DFT results

| compound | system | method | remark | final-state energy relative to the isolated neutral dangling bond and gas-phase HCl [eV] |
|---|---|---|---|---|
| a Ge dangling bond (backed by two Si and one Ge) near the interface of SiO2 on relaxed Si0.75Ge0.25(001) | 0.9 Å into the Si0.75Ge0.25 from interface 1, total charge 0, reaction: Ge• + HCl → Ge-Cl + H | RPBE | one path at one site in one model; the released atom ends up bonded, not free; an end point may not be fully relaxed; the path dips below its end; the products have a lower arrangement; not checked against measurements | 1.45 |
| a Ge dangling bond (backed by three Ge) near the interface of HfO2 on Ge(001) | 0.7 Å into the Ge from interface 2, the lower (001) face of Ge against HfO2, total charge 0, reaction: among the atoms of Ge• + HCl, a step that breaks Ge-Ge, Hf-O and O-H and forms Ge-H and Hf-Cl | LC-ωPBE | one path at one site in one model; an end point may not be fully relaxed; the path dips below its end; the products have a lower arrangement; not checked against measurements | 0.62 |